trigonal CoNi2Pd [P3m1] by EAM (force field) → mean atomic volume 12.2 Å^3/atom